| crystal | space group | system | theory | remark | result | expt. |
|---|---|---|---|---|---|---|
| (110)-oriented V5Sb4 surface | I4/m, #87 | film 20.7 angstroms in thickness | hybrid DFT (HSE06) | doubtful: it includes the strain energy of another functional's geometry | surface energy 0.57 J m⁻² | - |
| Y2ZnMnO6 | C2/m, #12 | neutral O_{i} defect, pure-element reservoirs, 40-atom supercell | DFT (LDA) | doubtful: it includes the strain energy of another functional's geometry | ΔEf 2.42 eV | - |
| CaMg2Cu2 | P-1 | - | DFT-PBEsol | - | Debye temperature derived from elastic moduli 303.7 K | - |
| La3AlO | Pm-3m, #221 | - | WC | - | N(E) within ~0.4 eV of EF 0.685 states/eV per atom | - |
| Sc6GeTe2S3 | C2, #5 | - | DFT (r2SCAN) | - | S–neighbour distance averaged over the 6 closest atoms 2.706 Å; Te–neighbour distance averaged over the 6 closest atoms 2.889 Å | - |
| K2S3 | Cmc21 | (100) surface, 14.3 Å film | DFT (LDA) | - | EA 3.54 eV | - |
| Zr3TaSi2 | Fmm2, #42 | - | DFT (r2SCAN) | - | length of lattice vector a 5.237 Å; b-axis length 9.053 Å; lattice constant c 9.293 Å | - |
| GeC2N4 | Pn-3m, #224 | - | MS0 | - | formation energy per atom 0.31 eV per atom | - |
| Ti4Ir2Co | R-3m, #166 | - | vdW-DF2 | - | N(E) within ~0.2 eV of EF 0.917 states/eV per atom; spin polarisation of the electronic states near the Fermi level 27.66 %; largest on-site spin moment 0.661 Bohr magnetons | - |
| NaAuC2 | P4/mmm | - | r2SCAN+rVV10 | - | calculated energy band gap 1.06 eV | - |
| (100)-oriented LaAu2GaSn surface | P4/nmm, #129 | film 9.1 angstroms in thickness | MS1 | doubtful: it includes the strain energy of another functional's geometry | surface energy 1.03 J m⁻² | - |
| Y3AuZn2 | P-3m1, #164 | - | PET-OMat-S (machine-learned potential) | - | G_VRH 31.63 GPa; aggregate Young's modulus Y (VRH) 81.88 GPa; c11 113.0 GPa; c12 46.48 GPa; c13 40.69 GPa; c33 115.1 GPa | - |
| hexagonal perovskite Ba5Ta4O15 | - | Hf_{Ta} defect (3-fold site), 1 out of 4 | DFT (r2SCAN) | doubtful | substitutional energy 1.76 eV | - |
| (100)-oriented PrMnGe surface | P4/nmm, #129 | film 8.0 angstroms in thickness | PBEsol+DMFT | - | maximum long-time d-shell magnetic moment in the paramagnetic phase 2.240 Bohr magnetons; largest equal-time local magnetic moment of any d shell 2.790 Bohr magnetons | - |
| Ca2GeP2 | Cmc21 | (100) surface, 5.7 Å film | r2SCAN+D3(BJ) | - | surface energy 0.98 J m⁻² | - |
| In6GaP7 | P1, #1 | S_{P} defect (site 2 of 4), 1 out of 14 | hybrid DFT (HSE06) | - | calculated largest eigenvalue gap in the neighborhood of the Fermi level 1.200 eV; calculated energy gap between occupied and unoccupied states 0.000 eV | - |
| wurtzite-derived ZnSiN2 | - | Ni_{Zn} defect, 1 out of 8 | PBEsol+DMFT | - | maximum long-time d-shell magnetic moment in the paramagnetic phase 1.858 Bohr magnetons; largest equal-time local magnetic moment of any d shell 1.905 Bohr magnetons | - |
| (11-20)-oriented Cu6Al surface | R-3m, #166 | film 6.5 angstroms in thickness | hybrid DFT (HSE06) | - | calculated energy band gap 0.00 eV | - |
| β′-Mg9Si5 | - | - | DFT-PBEsol | - | N(E) within ~0.4 eV of EF 0.130 states/eV per atom | - |
| (10-10)-oriented AuCuSn2 surface | P-3m1, #164 | film 11.0 angstroms in thickness | HSEsol | doubtful: it includes the strain energy of another functional's geometry | surface energy 0.83 J m⁻² | - |
| La3Y2Sn3 | P63/mcm, #193 | neutral Y_{i} defect, cell size N_atoms = 32 | DFT-PBEsol | - | N(E) within ~0.4 eV of EF 0.974 states/eV per atom | - |
| (11-20)-oriented Ir2Co3Ag surface | P3m1, #156 | film 5.3 angstroms in thickness | hybrid DFT (HSE06) | - | largest on-site spin moment 2.239 Bohr magnetons | - |
| (110)-oriented Rh5Ni surface | P4/mmm, #123 | film 7.5 angstroms in thickness | BEEF-vdW | - | vacuum work function 5.28 eV | - |
| Ca2Pd2Bi | P4/mbm | - | PET-MAD-S 1.6 (machine-learned potential) | doubtful: it relaxed to a cell whose proportions differ from the given one's by over 8% | mean atomic volume 23.3 Å3/atom | - |
| (11-20)-oriented GeS surface | R3m, #160 | film 5.6 angstroms in thickness | DFT (LDA) | doubtful: it includes the strain energy of another functional's geometry | surface energy 0.67 J m⁻² | - |
| (001)-oriented Ag2Cu surface | Fmmm, #69 | film 16.4 angstroms in thickness | hybrid DFT (HSE06) | - | calculated energy band gap 0.00 eV | - |
| 4H-SiC | P63mc, #186 | As_{C} defect (site 2 of 2), 1 out of 36 | DFT (LDA) | doubtful: it includes the strain energy of another functional's geometry | substitutional energy 4.03 eV | - |
| Zr6PdTe2 | P31m, #157 | - | PBEsol+DMFT | - | maximum long-time d-shell magnetic moment in the paramagnetic phase 0.000 Bohr magnetons; largest equal-time local magnetic moment of any d shell 0.889 Bohr magnetons | - |
| Mg2Cd2S3Te | R3m, #160 | neutral V_{Te} defect, cell size N_atoms = 32 | DD-r2SCANH | - | calculated largest eigenvalue gap in the neighborhood of the Fermi level 1.601 eV; calculated energy gap between occupied and unoccupied states 1.601 eV | - |
| Y5Pd4Ga | P4/mmm, #123 | - | PET-OMat-S (machine-learned potential) | - | bulk modulus B 82 GPa | - |
| cubic AlN | F-43m, #216 | Li_{Al} defect, 1 out of 27 | PBEsol+SOC | - | calculated largest eigenvalue gap in the neighborhood of the Fermi level 2.677 eV; calculated energy gap between occupied and unoccupied states 0.000 eV | undoped AlN (zinc blende, F-43m): band gap = 5.34 eV (indirect) |
| Mn2NiPd | P4/mmm | - | BEEF-vdW | - | N(E) within ~0.4 eV of EF 0.598 states/eV per atom; spin polarisation of the electronic states near the Fermi level -43.53 %; largest on-site spin moment 3.709 Bohr magnetons; magneto-crystalline anisotropy energy per atom (positive values indicate an easy axis) -0.015 meV/atom; volumetric magnetocrystalline anisotropy Kmc (positive for easy axis, negative for easy plane) -0.183 MJ/m³; orbital magnetic moment μL of the most magnetic species 0.011 Bohr magnetons | - |